formula & system & theory & remark & result \\
\hline
adsorbate-free Rh (111) facet & N atom (bonded to O, and to 3 Rh of the surface) of intact adsorbed NO, surface coverage 1.01 nm⁻² & r2SCAN on r2SCAN+rVV10 geometries & - & atoms-in-molecules (AIM) charge on N in the ground state -0.04 e; Bader charge on N in the core-hole state, including the charge of the hole -0.41 e; increase in the adsorbate's Bader electron population with the core hole (an overestimate of the charge transfer) 1.09 \\
gas-phase reaction ScCl3(CO) → ScCl3 + CO & - & a collision-limit estimate on ωB97M-V//PBE0-D3(BJ) & not checked against measurements & upper bound on log10(k∞/s⁻¹) at 200 °C 10.1; upper bound on log10(k∞/s⁻¹) at 300 °C 11.3; upper bound on log10(k∞/s⁻¹) at 400 °C 12.1 \\